Computed values

Calculations on the gas-phase oxidative addition Ir(acac)(COD) + CH3CH2I → Ir(C2H5)(acac)(COD)I (acac: acetylacetonate, cod: 1,5-cyclooctadiene) with ωB97X-D3(BJ) yield a Hirshfeld stockholder charge of the first reactant's iridium atom of 0.20 e, a reacting C-I bond distance in reactant 2 of 2.13 Å, a Mayer bond order in reactant 2 of the C–I bond involved in the reaction of 1.03 and a q_Hirshfeld(C) at the reaction site in reactant 2 of -0.08 e.